First-principles data

Cd₂Re₅MnGe₄ (Cmmm); optB86b-vdW (remark: not the ground state; doubtful: it includes the strain energy of another functional's geometry); mixing enthalpy with respect to P6/mmm Mn₃CdGe₂ and P6/mmm Re₃CdGe₂ -10.99 meV/atom